Simulation summary

| Crystal | Symmetry | Theory | Bulk modulus [GPa] |
|---|---|---|---|
| Nb5Mo4Ru | P4/mmm | SevenNet-l3i5 (machine-learned potential) | 228 |
| Mo<sub>3</sub>Ga<sub>2</sub>B<sub>2</sub> | Immm | SevenNet-0 (machine-learned potential) | 234 |
| Zr2GaN | R-3m | PET-OMat-S (machine-learned potential) | 133 |
| Rb<sub>5</sub>KAsBi | P3m1 | MACE-MPA-0 (machine-learned potential) | 10 |
| CdTa<sub>2</sub>O<sub>6</sub> (cadmium metatantalate) | C2/m | r2SCAN | 121 |
| CoIrAl<sub>2</sub>O<sub>8</sub> | Immm | MACE-MPA-0 (machine-learned potential) | 150 |
| Ga<sub>4</sub>P<sub>2</sub>SbAs | Pm | PBEsol | 70 |
| MgPt<sub>3</sub>Ga<sub>3</sub> | R-3 | PBEsol | 149 |
| NaLiCaBr4 | Cm | PBEsol | 15 |
| RbH<sub>2</sub>SeI | Pmma | rev-vdW-DF2 | 6 |
| Ta<sub>2</sub>V<sub>2</sub>GaGe | C2/m | PET-OMat-S (machine-learned potential) | 182 |
| CoCuAu<sub>4</sub>Sn<sub>8</sub> | P-1 | SevenNet-0 (machine-learned potential) | 65 |
| CaAg<sub>4</sub>ZnGa<sub>2</sub> | R-3m | PBEsol | 68 |
| SrZn<sub>2</sub>Sb<sub>2</sub>O<sub>8</sub> | P-3 | MACE-MPA-0 (machine-learned potential) | 67 |
| SrAg<sub>2</sub>TeS | Cmcm | PET-MAD-S 1.6+D3(BJ) (machine-learned potential) | 47 |
| Hf<sub>2</sub>ZrCoCu<sub>2</sub>Al<sub>3</sub> | Amm2 | PBEsol | 144 |
| K<sub>2</sub>Sb<sub>2</sub>STe<sub>2</sub>Se | P1 | PET-OMat-S (machine-learned potential) | 11 |
| Nb<sub>4</sub>Au | C2/m | PBEsol | 187 |
| TaTiNb<sub>22</sub> | C2/m | PBEsol | 180 |
| Ca<sub>5</sub>AuZn<sub>4</sub> | P4/mmm | HSE06 | 35 |
| Cs<sub>2</sub>YbBrCl<sub>3</sub> | Immm | r2SCAN | 21 |
| Ta<sub>2</sub>Si<sub>3</sub>C<sub>5</sub> | Cm | PET-OMat-S (machine-learned potential) | 193 |
| PdPtSn2S8 | P-1 | rev-vdW-DF2 | 44 |
| FeAg<sub>5</sub>PdCu<sub>2</sub> | Fmm2 | MACE-MPA-0 (machine-learned potential) | 102 |